Calculated properties

r2SCAN+rVV10//rev-vdW-DF2 predicts that the surface step CH2C(O)CC(C)O* + O* → CHC(O)CC(C)O* + OH* on the (321) face of molybdenum (remark: not checked against measurements) has a reaction energy E_rxn, non-interacting separate adsorbates of 0.20 eV.
RPBE//rev-vdW-DF2 predicts that the reaction Ru(chd)(CO)2* → Ru(chd)(CO)* + CO* on Ru(10-15) (chd: 1,3-cyclohexadiene) (remark: this method puts whole depositions too far uphill) has a reaction energy E_rxn, non-interacting separate adsorbates of 0.00 eV.